Calculated properties

We ran r2SCAN+D3(BJ) on a (001)-oriented α-cristobalite-like carbon dioxide surface (16.9 Å thin film) and found that its ionization energy is 9.4 eV.
We ran rVV10 on a (11-20)-oriented MgS2 surface (#166) (7.9 Å thin film) and found that its ionization energy is 5.3 eV.
When a (100)-oriented SnPb2Se3 surface (#71) (8.5 Å thin film) is calculated with r2SCAN+rVV10, the ionization energy is 4.6 eV.
When the point defect Si_Ge in a sheet of Sb2Ge3O9 (1 of 6 replaced) is calculated with PBEsol, the ionization energy is 6.4 eV.